DFT results

compound	space group	system	experimental value	functional	remark	result
cleavage of hydrogen from surface-bound CHOH, with COH and H both staying adsorbed, on Al$_{3}$Ta(110) terminated by aluminum	-	-	-	RPBE//rev-vdW-DF2	-	activation barrier from the adsorbed reactant 0.96 eV
gas-phase GeCl(OH) fragmentation yielding GeCl and OH	-	-	-	CCSD(T)//ωB97X-D3(BJ)	not checked against measurements	bond dissociation energy at 0 K 4.48 eV
aqueous GaCl$_{2}$(H$_{2}$O)-NH$_{2}$ + OH⁻ reaction (Ga–N cleavage, GaN cluster model)	-	with 3 extra water molecules treated explicitly, 1 mol L⁻¹ etchant, via hydrolysis	-	LC-ωPBE-D3(BJ)/SMD//B3LYP-D4	this method missed its lab check; includes the metal's uptake of water; the metal may hold too few waters	Gibbs energy of the reactant complex relative to the separated reactants (25 °C) -19.5 kJ/mol; Gibbs energy of the transition state relative to the separated reactants (Ga-N breaks, 25 °C) 7.5 kJ/mol; Gibbs energy of the product complex relative to the separated reactants (25 °C) -10.9 kJ/mol
gas-phase dissociative ionization e⁻ + WCl5(SMe2) → WCl5 + Me2S⁺ + 2 e⁻	-	-	-	PBE0-D3(BJ)//ωB97X-D3(BJ)	not checked against measurements	thermochemical threshold energy at 0 K 9.47 eV
single N$_{2}$ molecule on pristine free-standing 2D SiO$_{2}$ (hexagonal bilayer)	-	at the vdW adsorption minimum	-	HSE06-D3(BJ) on r2SCAN+rVV10 geometries	-	calculated gap between the filled and empty levels at Γ (in a periodic sheet of 84 atoms) 7.35 eV
cubic Cd1 Li2 Pb1	Fm$\bar{3}$m	after r2SCAN structural relaxation	-	LAK	-	ballistic conductance per area (across the (001) plane) 0.567 ×10¹⁵ S/m²; ballistic conductance per area (across the (110) plane) 0.622 ×10¹⁵ S/m²; ballistic conductance per area (across the (111) plane) 0.629 ×10¹⁵ S/m²
SnS-type GeSe monolayer	-	ε$_{biaxial}$ = -4%, optimised from a polar initial guess	-	DFT (LDA)	not checked against measurements	2D stress along the armchair axis (positive if tensile) -3.65 N/m; 2D stress along the zigzag axis (positive if tensile) -4.60 N/m
cubic W (320) surface	Im$\bar{3}$m	miscut from (110), without reconstruction	W (Im-3m): mean surface energy = 2.9 J/m²	RPBE on rescaled PBEsol geometries	not checked against measurements	surface energy 3.42 J/m2
the gas-phase reaction BEt3 → BHEt2 + C2H4	-	-	-	r2SCAN-D4//PBE0-D3(BJ)	not checked against measurements	reaction enthalpy at 298 K 144.7 kJ/mol
low-density amorphous InGaZnO$_{4}$ (5.24 g/cm³)	-	O atom (bonded to 2 In and 1 Zn; 3.96 Å from the defect) at an O vacancy (charge 0; the missing O was bonded to 3 In and 1 Zn; nearest metals In at 1.5 Å, In at 2.0 Å, Zn at 2.8 Å, In at 2.8 Å and In at 3.3 Å)	-	DFT (r2SCAN)	not checked against measurements; a learned potential made the glass; with the core hole its sign may differ	initial-state O 1s binding-energy shift (relative to its element's mean in the defect-free film) -0.65 eV; initial-state O 1s binding-energy shift (relative to the same atom without the defect) 0.20 eV
wet-etch step in which H$_{3}$PO$_{4}$ in water breaks the Ge-O bond of the GeO$_{2}$ cluster model GeF$_{3}$-OGe(OH)$_{3}$	-	microsolvated by 3 extra waters, 1 mol/L etchant, associative route	-	ωB97M-V/SMD//B3LYP-D4	this method missed its lab check; no saddle was found, so a constrained structure stands in for it; in ωB97M-V/SMD it lies below a neighboring minimum, so is no barrier from that side	Gibbs energy of the first transition state relative to the separated reactants (Ge-O forms and H transfer, 25 °C) 14.8 kJ/mol
amorphous InGaZnO_x (In/Ga/Zn molar ratio 2/2/1)	-	O atom (bonded to 2 In and 1 Ga at 1.86 to 2.13 Å), sample 7, generated by quenching, no defect introduced	-	r2SCAN with semicore states	such values missed their lab check; a learned potential made the glass	quadrupole coupling C_Q of ¹⁷O 5.84 MHz